PBEsol on HSE06 geometries gives a Cd dopant on a Hf site in monoclinic hafnium dioxide (charge -1, spin 1/2, about C1 symmetry, nucleus: Cd with 7 O at 2.15 to 2.46 Å, part of the defect, 2.46 Å from the atom with the most spin) (remark: this charge is never the stable one) a N↑ − N↓ in the atom's Voronoi cell of 0.035 electrons.
PBEsol on HSE06 geometries gives a vanadium dopant on a Si site next to H in an interstitial position in 4H-carborundum (4H polytype, charge -1, spin 1/2, on the hexagonal site of Si, about Cs symmetry, nucleus: Si with 4 C at 1.85 to 1.89 Å, 3.09 Å from the atom with the most spin, mean of 2 alike) (remark: a mean over unlike nuclei or directions) a N↑ − N↓ in the atom's Voronoi cell of 0.006 electrons.
PBEsol on HSE06 geometries gives Cr on Sn's site in rutile SnO2 (P42/mnm) (charge 0, spin 1, about D2h symmetry, nucleus: Sn with 6 O at 2.06 to 2.08 Å, 3.69 Å from the atom with the most spin, mean of 4 alike) a N↑ − N↓ in the atom's Voronoi cell of 0.002 electrons.
DFT-HSE06 gives a Mn dopant on an Y site in cubic yttrium(III) oxide (Ia-3) (charge +1, spin 3/2, on the Y site with 6 O at a mean 2.28 Å, about S6 symmetry, nucleus: Mn with 6 O at 1.99 to 2.00 Å, part of the defect and with the most spin) a N↑ − N↓ in the atom's Voronoi cell of 3.188 electrons, a PAW-sphere s spin population of the atom of 0.021 electrons, a Np↑ − Np↓ in the atom's PAW sphere of 0.031 electrons and a d-projected spin magnetization within the atom's PAW sphere of 3.126 electrons.
r2SCAN on HSE06 geometries predicts that Al on Hf's site next to interstitial H in HfZrO4 (Pc) (polar orthorhombic phase, Hf and Zr in alternate (001) planes, charge +1, spin 1/2, about C1 symmetry, nucleus: Hf with 7 O at 2.08 to 2.22 Å, 2.13 Å from the atom with the most spin) (remark: a lower, rearranged state exists) has a N↑ − N↓ in the atom's Voronoi cell of -0.015 electrons.
DD-PBE0 on HSE06 geometries gives a Ga dopant on a Zr site next to a La dopant on a Zr site in baddeleyite (zirconium oxide) (charge -1, spin 1/2, about C1 symmetry, nucleus: La with 7 O at 2.24 to 2.52 Å, part of the defect, 4.44 Å from the atom with the most spin) (remark: this charge is never the stable one) a N↑ − N↓ in the atom's Voronoi cell of 0.014 electrons.
r2SCAN on HSE06 geometries predicts that a substitutional Al dopant next to a substitutional Be dopant in carbon (Fd-3m) (charge +1, spin 1, about C3v symmetry, nucleus: C with 4 C at 1.50 to 1.55 Å, 1.5 Å from the atom with the most spin, mean of 3 alike) has a N↑ − N↓ in the atom's Voronoi cell of 0.002 electrons.
DD-PBE0 on HSE06 geometries gives Si on As's site next to a vacancy of As in zinc-blende GaAs (F-43m) (charge +1, spin 1/2, about Cs symmetry, nucleus: Si with 4 Ga at 2.35 to 2.42 Å, part of the defect, 6.15 Å from the atom with the most spin) (remark: this charge is never the stable one) a N↑ − N↓ in the atom's Voronoi cell of 0.002 electrons.
DD-PBE0 on HSE06 geometries gives N on O's site next to Y on Al's site in alpha-Al2O3 (R-3c) (charge 0, spin 1/2, about C1 symmetry, nucleus: Y with 5 O at 2.06 to 2.28 Å and 1 N at 2.31 Å, part of the defect, 2.31 Å from the atom with the most spin) a N↑ − N↓ in the atom's Voronoi cell of 0.027 electrons.
r2SCAN on HSE06 geometries predicts that a substitutional Au dopant next to a substitutional In dopant in diamond cubic elemental silicon (charge +1, spin 1/2, about Cs symmetry, nucleus: Si with 3 Si at 2.33 to 2.35 Å and 1 In at 2.54 Å, 6.27 Å from the atom with the most spin) has a N↑ − N↓ in the atom's Voronoi cell of 0.049 electrons.
PBEsol on HSE06 geometries predicts that an Y dopant on a La site next to a Zr dopant on a La site in hexagonal lanthanum(III) oxide (charge 0, spin 1/2, about Cs symmetry, nucleus: Y with 6 O at 2.25 to 2.41 Å, part of the defect, 3.95 Å from the atom with the most spin) (remark: this charge is never the stable one) has a N↑ − N↓ in the atom's Voronoi cell of 0.005 electrons.
r2SCAN on HSE06 geometries predicts that Pd on Si's site in zinc-blende SiGe (F-43m) (an ordered alloy, charge -1, spin 1/2, about C1 symmetry, nucleus: Pd with 4 Ge at 2.39 to 2.42 Å, part of the defect and with the most spin) (remark: not the lowest state that a search found; the ground state is unsure; sensitive to the k-mesh) has a N↑ − N↓ in the atom's Voronoi cell of 0.223 electrons.
PBEsol on HSE06 geometries predicts that a Pt dopant on a Ga site in monoclinic gallia (charge 0, spin 1/2, on the Ga site with 6 O at a mean 2.00 Å, about C1 symmetry, nucleus: Pt with 6 O at 2.01 to 2.29 Å, part of the defect and with the most spin) has a N↑ − N↓ in the atom's Voronoi cell of 0.566 electrons.
r2SCAN on HSE06 geometries gives a vanadium dopant on a Hf site in hafnon (hafnium orthosilicate) (charge -2, spin 3/2, about C2v symmetry, nucleus: Si with 4 O at 1.60 to 1.64 Å, 3.73 Å from the atom with the most spin, mean of 2 alike) a N↑ − N↓ in the atom's Voronoi cell of 0.006 electrons.
DFT-HSE06 predicts that In on the P site in zinc-blende indium(III) phosphide (F-43m) (charge 0, spin 1, about C3v symmetry, nucleus: P with 4 In at 2.56 to 2.57 Å, 4.19 Å from the atom with the most spin, mean of 6 alike) has a N↑ − N↓ in the atom's Voronoi cell of 0.069 electrons, a PAW-sphere s spin population of the atom of 0.004 electrons, a Np↑ − Np↓ in the atom's PAW sphere of 0.036 electrons and a d-projected spin magnetization within the atom's PAW sphere of 0.001 electrons.
DD-PBE0 on HSE06 geometries gives a substitutional Bi dopant next to a single vacancy in diamond-cubic germanium (at the measured lattice, charge -2, spin 1/2, about Cs symmetry, nucleus: Ge with 4 Ge at 2.45 to 2.48 Å, 4.26 Å from the atom with the most spin, mean of 2 alike) (remark: probably depends on the cell's size; sensitive to the k-mesh) a N↑ − N↓ in the atom's Voronoi cell of 0.029 electrons.